amorphous indium-zinc oxide (1:5 In:Zn), O atom (bonded to 4 Zn; 3.72 Å from the defect) at interstitial H (charge -1; as a hydroxyl; nearest metals Zn at 2.4 Å, Zn at 2.5 Å, Zn at 2.5 Å, Zn at 2.5 Å and Zn at 2.6 Å) by LAK on r2SCAN geometries (remark: such values missed their lab check; a learned potential made the glass; it may ionize in a larger cell; metals trap two of the electrons, and in HSE06 such forms are almost never as stable as charge +1) -> C_Q(¹⁷O) 2.44 MHz
bare C54-phase TiSi₂(001), full inhibitor layer of 3-hexyne (bound by hexyne → C6H9* + H*), lateral cell area 1.57 nm², 2.6 molecules per square nanometre by r2SCAN+rVV10 (remark: the slab has a lower form) -> work function φ 3.11 eV
RuF(H₂O)₅³⁺ (aq), octahedral coordination, spin triplet by ωB97M-V/SMD//B3LYP-D4 with 12 explicit outer waters -> total IAO charge on the outer water molecules 1.21 e
InGaZnO₄ in non-crystalline form, reaction Zn-O + HF → Zn-F + H-O of one molecule with one Zn-O bond, at one 1.97 Å bond picked as typical, with the attacked Zn bonded to 5 O, and the leaving O to 1 Ga, 1 Zn and 1 In at angles of 99° and 126° to the bond, in the product by r2SCAN+rVV10 (remark: a learned potential made the glass; other bonds change too; the molecule falls apart with no barrier; the attacked bond doesn't fully break) -> separation between the Zn under attack and the departing O 2.03 Å, Zn(attacked)–F(molecule) distance 2.09 Å, distance between the F of the molecule and the transferred H 2.11 Å, separation between the departing oxygen and the hydrogen being transferred 0.98 Å
wurtzite AlN (P63mc), W on Al's site, charge +1, 2 unpaired electrons, no free-carrier scattering, 1e20 defects/cm³, averaged over directions by r2SCAN + T-matrix and Boltzmann transport (remark: this method missed its lab check on dopants that give free carriers; the defect's scattering is probably a little low; leaves out scattering by the defect's spin or reorientation) -> phonon thermal conductivity at 300 K with mean free paths limited to 20 nm by boundary scattering 28.5 W/m-K, phonon thermal conductivity at 300 K with mean free paths limited to 100 nm by boundary scattering 56.7 W/m-K, phonon thermal conductivity at 300 K with mean free paths limited to 1000 nm by boundary scattering 80.3 W/m-K
pristine NiSi(010) in the Pnma setting with b as the smallest lattice parameter, surface Si atom (bonded to 4 Ni and Si, and to C of the adsorbate; 0.1 Å above the adsorbate-free surface's top heavy atom) beside intact adsorbed CF, coverage = 0.89/nm2 by r2SCAN on r2SCAN+rVV10 geometries (remark: the thin slab distorts; the surface is metastable, as it has a lower form; a bond of the surface opens) -> Bader charge on Si in the ground state 1.00 e, Bader atomic charge q(Si) in the core-hole final state, hole charge counted 0.10 e
amorphous In-Ga-Zn oxide (In:Ga:Zn = 2:2:1), O atom (bonded to 1 In, 1 Ga and 1 Zn; 2.78 Å from the defect) at interstitial H (charge -1; as H on metal; nearest metals Ga at 1.6 Å, Ga at 2.4 Å, Zn at 2.5 Å, Zn at 3.0 Å and In at 3.5 Å) by HSE06 on r2SCAN geometries (remark: such values missed their lab check; a learned potential made the glass; usually not the lowest form at this charge; includes a lasting rearrangement of the glass) -> C_Q(¹⁷O) 4.09 MHz
Si-N hydrolysis in Si(NH₂)₂F-NHSiH₃ (SiN cluster model, aqueous, ethylenediamine-assisted), 3 extra explicit H2O, [etchant] = 1 M, associative pathway by PBE0-D3(BJ)/SMD//B3LYP-D4 (remark: this method missed its lab check; the change with temperature is unreliable; probably overstates the barrier, as another protonated group would leave first; ωB97M-V's Si-N barriers are far below those from measured etch rates) -> common logarithm of the transition-state theory (TST) rate per bond per second in 1 molar etchant at 80 °C 4.4
unsupported (1̄11) nanosheet comprising 5 cationic layers of m-HfO₂ (P21/c), 1 × (O → 2 Cl) per face per cell, cell area 44 Å² by r2SCAN+rVV10 (remark: not checked against measurements) -> surface stress fxx (x along the 6.69 Å cell edge, tensile > 0) 0.92 N/m, surface stress perpendicular to the 6.69 Å cell edge (tensile positive) 1.72 N/m, surface shear stress magnitude along the 6.69 Å cell vector 0.02 N/m
Sn–O bond cleavage in Sn(OH)₃-OSn(OH)₃ (a cluster model of SnO₂) by OH⁻ in aqueous solution, 6 extra explicit H2O, [etchant] = 1 M, hydrolysis pathway by r2SCAN-D4/SMD//B3LYP-D4 (remark: this method missed its lab check; rough, as its top isn't a saddle; the metal has fewer neighbors than in many solids, so may react far more easily than its film; the metal may hold too few waters; ωB97M-V's barriers on metals are below measured ones; forms with a further bridge, which can be much lower, were left out) -> activation free energy at 25 °C (largest rise from the reactants or any earlier minimum) 36.1 kJ/mol, common logarithm of the transition-state theory (TST) rate per bond per second in 1 molar etchant at 25 °C 6.5
LiNbO3-type lithium tantalate, substitutional silicon impurity at the lithium site (SiLi) by DD-RSH-CAM -> 0–0 transition energy for hole capture starting from charge state +2 5.82 eV, Franck-Condon shift dFC for capture of a hole by a center of charge +2 0.63 eV, mean phonon energy ħω for hole capture at q = +2 97 meV, lower-bound Huang-Rhys factor for capture of a hole by the defect with charge +2 6.5, classical hole capture barrier from the configuration coordinate diagram (initial charge +2) 10.65 eV, vertical emission energy for radiative hole capture by the +2 state 5.19 eV
loss of one O atom from adsorbed MoO₂Cl₂ to the Mo(110) surface, leaving MoOCl₂* and O*, at an oxygen precoverage of 10.7 atoms per nm², supercell area of 1.12 nm² by optB88-vdW//rev-vdW-DF2 (remark: the same calculation in rev-vdW-DF2 missed its lab check on clean surfaces' barriers; the layer has a lower arrangement that the search missed; the barrier may be far too high, as the path may not begin at the reactant's lowest pose; the layer rearranges into a higher form than its reference, and a lower one may exist) -> Ea,app (from the gas-phase reactant) -2.12 eV, transition-state destabilisation relative to the clean surface, both energies referenced to the gas (positive = less stable) 2.60 eV
silicon carbide (P6₃mc), silicon interstitial at the 90-degree C-core basal-plane Shockley partial, 4H polytype, Burgers vector 1/3⟨1-100⟩, line along ⟨11-20⟩, glide plane (0001), core structure: glide set, with the double-period reconstruction, one defect per 12.3 Å of line by HSE06 on r2SCAN geometries (remark: the same calculation in r2SCAN missed its lab check in Si) -> segregation energy to the dislocation with EF at VBM + 0.49 eV, sign chosen so that positive means attraction 4.37 eV, segregation energy to the dislocation with EF at VBM + 2.91 eV, sign chosen so that positive means attraction 7.44 eV
the gas-phase ion-pair formation e⁻ + Ge(OMe) → Ge⁻ + OCH3⁺ (rearranged) + e⁻ by ωB97M-V//ωB97X-D3(BJ) (remark: not checked against measurements) -> thermochemical reaction threshold ΔE(0 K) 9.64 eV
gas-phase dissociation TaCl3(NMe2)⁺ → TaCl2(NMe2)⁺ + Cl by ωB97M-V//ωB97X-D3(BJ) (remark: not checked against measurements) -> dissociation energy at 0 K 4.62 eV
rs-AlN with 4.17 cation% Mg and 4.17 cation% Sn, unstressed, disorder represented by a single Al₄₄Mg₂Sn₂N₄₈ quasirandom cell by DFT (r2SCAN) (remark: not checked against measurements) -> a lattice parameter 4.079 Å
anatase titanium dioxide (I4₁/amd), platinum interstitial (Ptᵢ) by hybrid DFT (HSE06) (remark: a lower state may be missing; an unsure finite-size correction; the carriers may be the host's own; a charge may not be stable; this method missed its lab check on levels) -> full width at half maximum of the emission band at 300 K for electron capture at charge +5 0.64 eV
amorphous oxide with a metal composition of In:Ga:Zn = 5:1:6, O atom (bonded to 3 In and 1 Zn; to 3 In without the defect; 3.34 Å from the defect) at an O vacancy (charge 0; the missing O was bonded to 4 In; nearest metals In at 1.5 Å, In at 2.1 Å, In at 2.2 Å, In at 2.6 Å and Zn at 3.7 Å) by HSE06 on r2SCAN geometries (remark: such values missed their lab check; a learned potential made the glass; the sign means little, as η is near 1) -> C_Q(¹⁷O) 2.89 MHz
Si₀.₅Ge₀.₅(100)-(2×1) with one H on each dimer atom, after exchanging 6.5 H per nm² for I, 1.23 nm² supercell by r2SCAN+rVV10 (remark: one random arrangement of the alloy) -> no. of broken back bonds (whole cell) 0.0
O vacancy near the amorphous Al₂O₃/amorphous In₃GaZn₂O₈ interface, 1.1 Å from interface 1 in a-In₃GaZn₂O₈, coordinated by 1 Ga, 1 In and 1 Zn by hybrid DFT (HSE06) (remark: one site in one model; one charge is only metastable; the glass itself may hold the carrier; includes a wider rearrangement of the stack; not converged with the cell's size; a lower structure may be missing; this method missed its lab check) -> Fermi level above the amorphous In₃GaZn₂O₈ VBM at which charge states +2 and +1 have equal formation energy 3.16 eV, trap level (+2/+1) below EC of a-In₃GaZn₂O₈ -0.89 eV, Fermi level above the amorphous Al₂O₃ VBM at which charge states +2 and +1 have equal formation energy 2.99 eV, trap level (+2/+1) below EC of a-Al₂O₃ 2.45 eV, Fermi level above the amorphous In₃GaZn₂O₈ VBM at which charge states +2 and 0 have equal formation energy 3.00 eV, trap level (+2/0) below EC of a-In₃GaZn₂O₈ -0.74 eV
gaseous Nb2Br10 in the saturated vapor over solid Nb2Br10, molecular crystal, space group P-1, 1 formula unit per primitive cell by r2SCAN+rVV10//rev-vdW-DF2 (remark: the same calculation in rev-vdW-DF2 missed its lab check on differences between like compounds; melting and decomposition are ignored) -> amount fraction at the temperature at which the equilibrium vapour pressure is 1 Torr 7.6e-06
interstitial H in amorphous In-Ga-Zn-O with an In:Ga:Zn atomic ratio of 1:4:1, H bound to Zn/In at 1.78/1.87 Å, q = -1, no O closer to H than the one at 2.52 Å by DFT (r2SCAN) (remark: a learned potential made the glass; this method's wavenumbers just missed their lab check) -> maximum harmonic vibrational wavenumber of H 1387 1/cm, Bader charge of H -0.44 e
GeCl₃–OGeH₃ + H2O (aqueous Ge–O cleavage, GeO₂ cluster model), 3 additional explicit water molecules, pure water, associative mechanism by ωB97M-V/SMD//B3LYP-D4 (remark: this method missed its lab check; the vibrations don't confirm a saddle) -> activation free energy at 25 °C (largest rise from the reactants or any earlier minimum) 39.3 kJ/mol, log10 k (Eyring, per bond, k in s⁻¹, 25 °C, pure water) 5.9
wurtzite AlN with Gd on 33.3% of the cation sites, (0001) film at -2% biaxial strain, one quasi-random Al32Gd16N48 cell by r2SCAN+rVV10 -> calculated density 5.625 g/cm3, effective polar phonon frequency for E ⊥ c 530 1/cm, effective frequency of polar phonons polarised along c 476 1/cm